Simulation summary

NaAlTe2 [I222] was studied in HSE06, where its computed E_g equals 2.8 eV.